Computed values

1. strontium lead selenide (SrPbSe2) in P4/mmm: r2SCAN meta-GGA me* 0.17 mₑ
2. YHSe2 in P2_1/m: HLE17 me* 1.67 mₑ
3. Sb4AsPTeS3 in Cm: r2SCAN+D3(BJ) me* 0.15 mₑ
4. lead tin sulfide (Pb4SnS5) in I4/m: r2SCAN meta-GGA me* 0.15 mₑ
5. zinc selenide (ZnSe) in R-3m: HSE06+D3 me* 0.19 mₑ; vs experiment: ZnSe (F-43m): electron mass 0.16 m_e (zone-centre band edge, estimated for 0 K)
6. rubidium scandium oxide (RbScO2) in I-42d: r2SCAN meta-GGA me* 0.46 mₑ
7. barium strontium oxide (BaSr2O3) in Immm: DFT-LDA (remark: doubtful) me* 0.50 mₑ
8. Y2Ag2ZrTiS8 in C2/m: r2SCAN meta-GGA me* 0.44 mₑ
9. magnesium gallium sulfide (Mg2Ga2S5) in P-3m1, sheet, number of layers: 1: HSE06+D3 me* 0.20 mₑ
10. Al3PAs2 in Imm2: TPSS (remark: doubtful) me* 0.31 mₑ
11. CsPdBr3 in C2/m: mBEEF (remark: doubtful) me* 4.18 mₑ
12. WMo2Se4Te2 in Cm: DFT-LDA (remark: doubtful) me* 0.61 mₑ
13. SiSbSe3 in R-3, sheet, 1 layer: r2SCAN+D3(BJ)-ATM+SOC me* 0.19 mₑ
14. yttrium scandium indium nitride (YSc2InN4) in Imma: mBEEF me* 0.35 mₑ
15. Nb3TeCl7 in P-3m1, sheet, number of layers: 1: r2SCAN+D3(BJ) me* 2.29 mₑ
16. TlKS in Pnma: DFT (PBEsol) me* 0.57 mₑ